[r2SCAN+rVV10] hydroxylated (-111) face of monoclinic-phase HfO2 bearing 2.3 terminal and 2.3 bridging OH groups per square nanometer, C atom (bonded to 2 H, C and S) of intact adsorbed BuSH, coverage 0.76 × 10¹⁴ cm⁻²: internuclear distance of the carbon-hydrogen bond = 1.09 Å, C–C bond length = 1.52 Å, internuclear distance of the carbon-sulfur bond = 1.82 Å, height relative to the topmost heavy atom of the surface before adsorption = 1.7 Å
[r2SCAN+rVV10] SiO2(101) (α-cristobalite, single SiOH: 4.9 nm⁻²), C atom (in C6H17N2OZr; bonded to 3 H and C; one of 2 alike) of the adsorbed product of the step O-Zr(NEtMe)3* + H2O → O-Zr(NEtMe)2(OH)* + HNEtMe (earlier: Zr(NEtMe)4 binds at O-H and loses NEtMe as HNEtMe), coverage 0.61 × 10¹⁴ cm⁻² (remark: the product may have lower forms): internuclear distance of the carbon-hydrogen bond = 1.09 Å, C–C bond length = 1.53 Å, height relative to the topmost heavy atom of the surface before adsorption = 1.7 Å
[r2SCAN+rVV10] pristine α-Al2O3(0001), C atom (bonded to 2 H, C and S) of intact adsorbed EtSH, coverage 0.73 × 10¹⁴ cm⁻²: internuclear distance of the carbon-hydrogen bond = 1.09 Å, C–C bond length = 1.52 Å, internuclear distance of the carbon-sulfur bond = 1.84 Å, height relative to the topmost heavy atom of the surface before adsorption = 2.8 Å
[r2SCAN+rVV10] Ru(0001) with 1 ML of H in fcc sites, C atom (in CHF3, which has no bond to the surface; bonded to H and 3 F) of reacted CF3 (turned into CHF3 (with H from the slab, with no bond to the surface)), coverage 0.99 × 10¹⁴ cm⁻² (remark: other products may be lower): internuclear distance of the carbon-hydrogen bond = 1.09 Å, shortest C-F bond distance = 1.33 Å, longest C–F bond length = 1.34 Å, height relative to the topmost heavy atom of the surface before adsorption = 3.6 Å
[r2SCAN+rVV10] Si(110):H with a single H on every topmost Si atom, C atom (in C5H9O2; bonded to H, O and 2 C) of reacted acetylacetone (enol) (turned into C5H9O2 (with H from the slab, on Si)), coverage 0.80 × 10¹⁴ cm⁻² (remark: other products may be lower): internuclear distance of the carbon-hydrogen bond = 1.10 Å, internuclear distance of the carbon-oxygen bond = 1.46 Å, shortest C-C bond distance = 1.50 Å, maximum bond distance r_max(C–C) = 1.52 Å, height relative to the topmost heavy atom of the surface before adsorption = 2.6 Å
[r2SCAN+rVV10] amorphous Si3N4 surface with 4.3 NH2 and 4.3 NH groups per nm², C atom (in CH3; bonded to 3 H, and to Si of the surface) of reacted InMe3 (split into C2H6In (on N) and CH3 (on Si)), coverage 0.86 × 10¹⁴ cm⁻² (remark: one small patch, and a learned potential made the glass; the surface is metastable, as it has a lower form; other products may be lower): internuclear distance of the carbon-hydrogen bond = 1.09 Å, bond length between adsorbate C and surface Si = 1.87 Å, height relative to the topmost heavy atom of the surface before adsorption = 0.3 Å
[r2SCAN+rVV10] O-covered Ir(111) (0.25 ML, fcc sites, 2×2), C atom (in C14H17Ru; bonded to H, 2 C and Ru; one of 8 alike) of the adsorbed product of the step Ru(EtCp)2 → C14H17Ru* + H* (Ru(EtCp)2 dissociates at a C-H bond of an ethyl's CH3), coverage 0.98 × 10¹⁴ cm⁻² (remark: the product may have lower forms): internuclear distance of the carbon-hydrogen bond = 1.08 Å, C–C bond length = 1.43 Å, internuclear distance of the carbon-ruthenium bond = 2.18 Å, height relative to the topmost heavy atom of the surface before adsorption = 4.1 Å
[r2SCAN+rVV10] bare W(110) surface, C atom (bonded to 3 H and Si; one of 3 alike) of intact adsorbed SiMe3(NMe2), coverage 0.88 × 10¹⁴ cm⁻²: internuclear distance of the carbon-hydrogen bond = 1.09 Å, internuclear distance of the carbon-silicon bond = 1.88 Å, height relative to the topmost heavy atom of the surface before adsorption = 5.3 Å
[r2SCAN+rVV10] TiN(111) with a mixed O/OH termination (O:OH = 2:1) filling all sites of the next N layer, C atom (bonded to 3 H and O; one of 4 alike) of intact adsorbed Hf(OMe)4, coverage 1.08 × 10¹⁴ cm⁻² (remark: an idealized termination): internuclear distance of the carbon-hydrogen bond = 1.09 Å, internuclear distance of the carbon-oxygen bond = 1.42 Å, height relative to the topmost heavy atom of the surface before adsorption = 3.2 Å